DFT results

DFT (r2SCAN) gives Ti₅Ge₃/AlGaAs₂(001) a specific interfacial energy of 0.453 J m⁻².